DFT results

MoNiB2 [Pnma] by r2SCAN meta-GGA => net magnetic moment μ 0.0 μ_B/atom
rhombohedral CdIn3AsSe4 [#160] by HSEsol => net magnetic moment μ 0.0 μ_B/atom
ZnAlBiTe [R3m] by r²SCAN+rVV10 => net magnetic moment μ 0.0 μ_B/atom
orthorhombic Cs3VTe4 [#36] by r²SCAN+rVV10 => net magnetic moment μ 0.0 μ_B/atom
rhombohedral ZnBPO [#160] by r2SCAN meta-GGA => net magnetic moment μ 0.0 μ_B/atom
tetragonal BeAl2S4 [#82] by r2SCAN meta-GGA => net magnetic moment μ 0.0 μ_B/atom
monoclinic LaGdCuTiO6 [#11] by r²SCAN+U => net magnetic moment μ 0.0 μ_B/atom
trigonal Cu5Zn4Al [#164] by r2SCAN meta-GGA => net magnetic moment μ 0.0 μ_B/atom
monoclinic Zr4TaN7 [#5] by HSEsol => net magnetic moment μ 0.0 μ_B/atom
trigonal SrAs2O6 [#162] by r2SCAN meta-GGA => net magnetic moment μ 0.0 μ_B/atom
Po2Te [P-3m1] by r2SCAN meta-GGA => net magnetic moment μ 0.0 μ_B/atom
ZnGa2GeO6 [R3] by r2SCAN meta-GGA => net magnetic moment μ 0.0 μ_B/atom
Co5In11 [P2/m] by r2SCAN meta-GGA => net magnetic moment μ 0.3 μ_B/atom
monoclinic GeSi7C8 [#5] by r2SCAN meta-GGA => net magnetic moment μ 0.0 μ_B/atom
tetragonal Lu2Mg2BeHfTi2O12 [#142] by r2SCAN meta-GGA => net magnetic moment μ 0.0 μ_B/atom
monoclinic TiNb2O [#11] by r²SCAN+rVV10 => net magnetic moment μ 0.0 μ_B/atom